Computed values

Ga3GePt2Sc2 in Cm by DFT-r2SCAN -> interband ε2 (0.5 eV) 32, interband ε2 (0.75 eV) 31, interband ε2 (1 eV) 23, interband ε2 (1.25 eV) 26, interband ε2 (1.5 eV) 26, interband ε2 (2 eV) 24
Al2BaCu in Cmcm by DFT-r2SCAN -> interband ε2 (0.5 eV) 37, interband ε2 (0.75 eV) 24, interband ε2 (1 eV) 21, interband ε2 (1.25 eV) 16, interband ε2 (1.5 eV) 14, interband ε2 (2 eV) 17
PdPt3 in I4/mmm by DFT-r2SCAN -> interband ε2 (0.5 eV) 160, interband ε2 (0.75 eV) 73, interband ε2 (1 eV) 50, interband ε2 (1.25 eV) 38, interband ε2 (1.5 eV) 31, interband ε2 (2 eV) 22
Cu3Pd4Ta in I4/mmm by DFT-r2SCAN -> interband ε2 (0.5 eV) 36, interband ε2 (0.75 eV) 21, interband ε2 (1 eV) 27, interband ε2 (1.25 eV) 29, interband ε2 (1.5 eV) 40, interband ε2 (2 eV) 36
In4Mg3Sc in I4/mmm by DFT-r2SCAN -> interband ε2 (3 eV) 14, interband ε2 (5 eV) 3.0
AgGa3Y2 in Fmmm by DFT-r2SCAN -> interband ε2 (3 eV) 12, interband ε2 (5 eV) 9.3
Mg5In6Al in Immm by DFT-r2SCAN -> interband ε2 (3 eV) 5.9, interband ε2 (5 eV) 1.1
Ga2Hf3Ir2NiZn in Amm2 by DFT-r2SCAN -> interband ε2 (0.5 eV) 58, interband ε2 (0.75 eV) 41, interband ε2 (1 eV) 28, interband ε2 (1.25 eV) 19, interband ε2 (1.5 eV) 30, interband ε2 (2 eV) 22
V5Mo4Re in P4/mmm by DFT-r2SCAN -> interband ε2 (0.5 eV) 59, interband ε2 (0.75 eV) 35, interband ε2 (1 eV) 34, interband ε2 (1.25 eV) 35, interband ε2 (1.5 eV) 32, interband ε2 (2 eV) 27
AgAu2CaGa2 in P-3m1 by DFT-r2SCAN -> interband ε2 (0.5 eV) 41, interband ε2 (0.75 eV) 17, interband ε2 (1 eV) 18, interband ε2 (1.25 eV) 29, interband ε2 (1.5 eV) 20, interband ε2 (2 eV) 15
Sb2Ta3V3 in R32 by DFT-r2SCAN -> interband ε2 (0.5 eV) 79, interband ε2 (0.75 eV) 50, interband ε2 (1 eV) 37, interband ε2 (1.25 eV) 36, interband ε2 (1.5 eV) 35, interband ε2 (2 eV) 30
PtSi2 in Pnnm by DFT-r2SCAN -> interband ε2 (3 eV) 20, interband ε2 (5 eV) 13
BMnV in P-62m by DFT-r2SCAN -> interband ε2 (3 eV) 25, interband ε2 (5 eV) 11
SrCa2Mg2Ga2 in R-3m by DFT-r2SCAN -> interband ε2 (0.5 eV) 23, interband ε2 (0.75 eV) 16, interband ε2 (1 eV) 19, interband ε2 (1.25 eV) 23, interband ε2 (1.5 eV) 25, interband ε2 (2 eV) 18
CLaRh3 in Pm-3m by DFT-r2SCAN -> interband ε2 (0.5 eV) 14, interband ε2 (0.75 eV) 24, interband ε2 (1 eV) 22, interband ε2 (1.25 eV) 21, interband ε2 (1.5 eV) 19, interband ε2 (2 eV) 23
CrSn2 in Fddd by DFT-r2SCAN -> interband ε2 (3 eV) 20, interband ε2 (5 eV) 8.1